molybdenum (Mo) (space group Im3̄m, #229), in biaxial tension in (100), equal strains in the plane, free along its normal | r2SCAN | length of the most stretched Mo–Mo bond at 0% biaxial strain 3.151 Å | length of the most stretched Mo–Mo bond at 0.8% biaxial strain 3.177 Å | length of the most stretched Mo–Mo bond at 2% biaxial strain 3.214 Å | length of the most stretched Mo–Mo bond at 4% biaxial strain 3.277 Å | length of the most stretched Mo–Mo bond at 6% biaxial strain 3.340 Å | length of the most stretched Mo–Mo bond at 8% biaxial strain 3.404 Å